DFT results

At the DFT (r2SCAN) level, AuCoCu (P3m1) (+3% biaxial strain in the (11-20) plane, other dimensions held) shows a lowest optical phonon at the zone centre (negative if imaginary) of 44.58 cm⁻¹.

At the SevenNet-l3i5+D3(BJ) (machine-learned potential) level, Br3ClS4Zr2 (P1) shows an energy of formation of -1.40 eV per atom.

According to DFT (r2SCAN), Au3Cu (I4/mmm) (+1.2% biaxial strain in the (100) plane) has a lattice constant c of 8.164 Å, a density of 16.80 g/cm³, a mean distance to the nearest neighbour of 2.807 Å, a shortest distance from Au to its first shell of neighbours of 2.804 Å, a longest distance from Au to its first shell of neighbours of 2.898 Å and a strain normal to the (100) plane of -2.240 %.

At the PET-MAD-S 1.6 (machine-learned potential) level, As3Ga3InP (Amm2) shows a volume of 23.6 Å³ per atom.

At the DFT-PBEsol level, LaNi4Si (Cmmm) shows a volume of 13.9 Å³ per atom.

At the DFT (r2SCAN) level, Cs2RbTlCl4 (I4/mmm) (-2% uniaxial strain along [001]) shows a lowest optical phonon at the zone centre (negative if imaginary) of -54.26 cm⁻¹.

According to GFN1-xTB (tight binding), AlAs2BiGa3P (Pm) has an elastic Debye temperature of 233.8 K.

According to hybrid DFT (HSE06), LiO6RuY2 (P2_1/c) (remark: not the ground state; doubtful: differences from other cells or methods may come from unequal k-meshes, smearings or other settings) has a largest spin moment on one atom of 1.830 μB.

At the DFT (r2SCAN) level, dicopper tin trisulfide (Imm2) shows a highest zone-centre vibration of the computed cell of 353.9 cm⁻¹.

According to hybrid DFT (HSE06), As2BaGeO8 (C2/m) (+1% biaxial strain in the (001) plane) has a calculated smallest direct gap of 5.163 eV, an energy relative to the unstrained cell of 1.673 meV/atom and a mean in-plane stress, positive in tension of 1.873 GPa.

According to PET-OMat-S (machine-learned potential), SrMgSb (I4/mmm) has a bulk modulus of 38 GPa.

At the MACE-MPA-0 (machine-learned potential) level, Ti3Co2In3 (P-62m) shows a bulk modulus of 122 GPa.